Calculations on an In atom (bonded to 4 O; to 5 O without the defect; 2.34 Å from the defect) at an O vacancy (charge +2; the missing O was bonded to 3 In; nearest metals In at 2.3 Å, In at 2.3 Å, In at 2.4 Å, Zn at 3.1 Å and In at 3.6 Å) in a-In-Zn-O (cation ratio In:Zn = 2:1) with HSE06 on r²SCAN geometries (remark: such values missed their lab check, which had only other elements; a learned potential made the glass) yield a quadrupole coupling C_Q of ¹¹⁵In of 254 MHz.
With HSE06 on r²SCAN geometries, we obtain for an In atom (bonded to 5 O; 3.86 Å from the defect) at an O vacancy holding two H (charge +2; as one H on metal and a hydroxyl; the missing O was bonded to 3 In; nearest metals In at 2.0 Å, In at 2.3 Å, In at 2.7 Å, Zn at 2.8 Å and In at 3.5 Å) in a-In-Zn-O (cation ratio In:Zn = 5:1) (remark: such values missed their lab check, which had only other elements; a learned potential made the glass) a quadrupole coupling C_Q of ¹¹⁵In of 133 MHz.
With LAK on r²SCAN geometries, we obtain for an In atom (bonded to 5 O; to 6 O without the defect; 3.32 Å from the defect) at an O vacancy (charge 0; the missing O was bonded to 1 In and 2 Ga; nearest metals In at 1.7 Å, Ga at 1.8 Å, Ga at 2.8 Å, Ga at 3.1 Å and In at 3.3 Å) in amorphous In-Ga oxide (In:Ga = 1:2) (remark: such values missed their lab check, which had only other elements; a learned potential made the glass; includes a lasting rearrangement of the glass) a quadrupole coupling C_Q of ¹¹⁵In of 162 MHz.
With r2SCAN, we obtain for an In atom (with a share of the trapped electrons; neighbours O at 2.11, 2.16, 2.19 and 2.44 Å; nearest metal Ga at 2.57 Å; 1.87 Å from the defect) at an O vacancy with one H 2.4 Å away (charge -1; as H on metal; the missing O was bonded to 1 In and 2 Ga; the metals nearest to the vacant site are Ga at 1.3 Å, In at 1.9 Å, Ga at 2.2 Å, Ga at 3.6 Å and In at 3.6 Å) in a-In-Ga-O (cation ratio In:Ga = 1:1) (remark: such values missed their lab check, which had only other elements; a learned potential made the glass; metals trap two of the electrons, and in HSE06 such forms are almost never as stable as charge +1) a quadrupole coupling C_Q of ¹¹⁵In of -364 MHz and a field-gradient asymmetry η of 0.72.
Calculations on an In atom (neighbours O at 2.06, 2.09, 2.14, 2.16 and 2.40 Å; nearest metal Zn at 3.26 Å; 3.02 Å from the defect) at interstitial H (charge +1; as a hydroxyl; nearest metals Zn at 2.6 Å, In at 2.7 Å, In at 3.0 Å, In at 3.0 Å and In at 3.0 Å) in amorphous In-Ga-Zn oxide (In:Ga:Zn = 2:1:1) with HSE06 on r²SCAN geometries (remark: such values missed their lab check, which had only other elements; a learned potential made the glass; includes a lasting rearrangement of the glass) yield a quadrupole coupling C_Q of ¹¹⁵In of 179 MHz and a field-gradient asymmetry η of 0.36.
Calculations on an In atom (bonded to 6 O at 2.03 to 2.45 Å) in amorphous indium gallium zinc oxide with an atomic ratio of In:Ga:Zn = 3:1:1 (undefected host, quenched structure no. 8) with LAK on r²SCAN geometries (remark: such values missed their lab check, which had only other elements; a learned potential made the glass) yield a quadrupole coupling C_Q of ¹¹⁵In of 185 MHz.
Calculations on an In atom (with a share of the trapped electrons; neighbours O at 2.13, 2.27, 2.27, 2.28 and 2.37 Å; nearest metal Zn at 2.94 Å; 2.2 Å from the defect) at an O vacancy (charge 0; the missing O was bonded to 3 In; nearest metals In at 1.5 Å, In at 2.2 Å, In at 2.6 Å, In at 3.5 Å and Zn at 3.5 Å) in amorphous indium gallium zinc oxide with an atomic ratio of In:Ga:Zn = 5:1:6 with r2SCAN (remark: such values missed their lab check, which had only other elements; a learned potential made the glass; includes a lasting rearrangement of the glass; the sign means little, as η is near 1) yield a quadrupole coupling C_Q of ¹¹⁵In of 226 MHz and a field-gradient asymmetry η of 0.98.
With LAK on r²SCAN geometries, we obtain for an In atom (bonded to 5 O at 2.06 to 2.41 Å) in amorphous In-Ga-Zn oxide (In:Ga:Zn = 1:1:2) (defect-free, quenched sample 8) (remark: such values missed their lab check, which had only other elements; a learned potential made the glass) a quadrupole coupling C_Q of ¹¹⁵In of -215 MHz.